Simulation summary

Calculations on Pd3AuZn4 (P4/mmm) with vdW-DF2 (remark: doubtful: it includes the strain energy of another functional's geometry) yield a heat of formation of -0.4 eV per atom.